First-principles data

α-cristobalite SiO2(101) with 4.9 single silanols per nm², band of the bend of OH bonded to Ta (mixed with the antisymmetric Ta-O stretch of OH bonded to Ta; the 3rd highest in wavenumber of 3 such; one mode per cell) at the reacting site before the step Ta-O-H* + HfCl4 → Ta-O-HfCl3* + HCl (earlier: TaCl5 binds at O-H and loses Cl as HCl, then H2O replaces the grafted group's Cl with OH, releasing HCl (four times)), 1.6 nm² cell | rev-vdW-DF2 (remark: not checked against measurements) | IR intensity per cell with the field normal to the surface 39 km/mol